First-principles data

Formula, Case, Method, Remark, Rice-Wang change in the work of separation per solute atom (negative if embrittling) (solute left where the cleavage finds it) [eV]
Co impurity at the fcc-Cu Σ13(431)[-111] STGB, 0.98 nm² per solute atom, DFT (PBEsol), only its sign in r2SCAN was checked against measurements, 0.35